Simulation summary

| compound | system | method | remark | O 1s core-level binding energy shift relative to the O average in the defect-free film [eV] |
|---|---|---|---|---|
| amorphous InGaZnO4 of low density (5.24 g/cm³) | O atom (neighbours Zn at 1.83 Å (which has 4 O), Zn at 1.95 Å (4 O), In at 2.13 Å (5 O); 2.4 Å from the defect) at interstitial H (charge -1; as H on metal; nearest metals In at 1.8 Å, In at 1.9 Å, Zn at 2.8 Å, Zn at 3.0 Å and Zn at 3.3 Å) | r2SCAN ΔSCF | not checked against measurements; a learned potential made the glass; usually not the lowest form at this charge; includes a lasting rearrangement of the glass; without the cell's charged background, about 0.2 eV higher per unit of positive charge | -1.09 |